Simulation summary

crystal & space group & functional & remark & ΔE_mix vs. Cmcm Sr2Ga3 and Cmcm Sr2Al3 [meV atom⁻¹] \\
\hline
orthorhombic Sr4AlGa5 & Amm2, no. 38 & AM05 & doubtful: it includes the strain energy of another functional's geometry & -5.088 \\